Simulation summary

formula; space group; functional; remark; net magnetization [Bohr magnetons per atom]
Ta2Mo2C3; I4/mmm; r2SCAN; -; 0.00
Na4LiV2MnH12; P4/mmm, no. 123; r²SCAN+rVV10; the magnetic order is undecided; 0.00
RuS6; P2_1/c, no. 14; optB86b-vdW; -; 0.00
boron trioxide; P1, no. 1; r²SCAN+rVV10; -; 0.00
Ba5(BO3)3Br; C222_1, no. 20; r2SCAN; -; 0.00
LuBiSnO6; Pna21; r²SCAN+rVV10; -; 0.00
BiGeNbSe6; P1, no. 1; r²SCAN+rVV10; -; 0.00
MgSn5N4; P-3m1, no. 164; r²SCAN+rVV10; -; 0.00